Calculated properties

Formula  Case  Functional  Remark  Vertical level above valence band of amorphous HfO2 (charge -3 to -4) [eV]  Relaxation energy after the vertical transition (charge -3 to -4) [eV]  Vertical level above valence band of amorphous HfO2 (charge -4 to -3) [eV]  Relaxation energy after the vertical transition (charge -4 to -3) [eV]  Mass-weighted displacement ΔQ between the charge states (-3/-4) [amu^½ Å]
Nb_Hf point defect close to the interface of amorphous HfO2 on amorphous SiO2  0.2 Å deep in the a-HfO2 layer measured from interface 2, bonded to 7 O  HSE  one site in one model; the glass itself may hold the carrier; includes a wider rearrangement of the stack; not converged with the cell's size; this method missed its lab check  6.11  0.64  4.41  1.07  2.9